First-principles data

When the (10-10) surface of LaRu3B2 (space group P6/mmm) is calculated with r2SCAN, the work function is 2.56 eV.
As measured, VO2 (P21/c) has a work function of 4.81 eV. We ran r2SCAN+U on the B-phase vanadium(IV) oxide(40-1) surface and found that its work function is 5.21 eV.
When the ordered Hf0.5Zr0.5Tc(310) surface (space group No. 225) is calculated with r2SCAN+rVV10, the work function is 3.84 eV.
When the (010) surface of MnAl2Ge (space group Cmcm) is calculated with r2SCAN, the work function is 4.09 eV.